Simulation summary

| Crystal | Space group | Case | Theory | DOS within ~0.2 eV of EF [states/eV per atom] |
|---|---|---|---|---|
| Sc₅SnTe₅(100) surface | C2/m, no. 12 | 18.4 Å film | r2SCAN+SOC | 0.404 |